{"compound": "Si(100)-(2×1):H with one H per dimer atom", "system": "reaction Si-H* + hexyne → Si-(hexyne·H)* (hexyne = 3-hexyne), surface cell area 1.18 nm²", "method": "rev-vdW-DF2//r2SCAN+rVV10", "remark": "r2SCAN+rVV10 missed its lab check on barriers; a higher saddle may lie on the way; an unconfirmed saddle", "activation energy from the adsorbed state [eV]": 1.12, "TS energy relative to separated reactants [eV]": 0.75}
{"compound": "a-SiO2 with an OH site density of 4.1 sites/nm²", "system": "reaction O-H* + Mo(C6H6)2 → O-Mo(C6H6)(C6H6·H)* at a full inhibitor layer of bis(dimethylamino)dimethylsilane (bound by SiMe2(NMe2)2 + H* → SiC4H12N* + C2H7N; 2.1 per nm²), less one molecule per cell,, surface cell area 1.45 nm²", "method": "optB88-vdW//r2SCAN+rVV10", "remark": "not checked against measurements; a spectator ligand has slipped on or left its metal; one patch of a glass that a learned potential made; the reference layer relaxed to a lower form; the slab has a lower form", "activation energy from the adsorbed state [eV]": 1.85}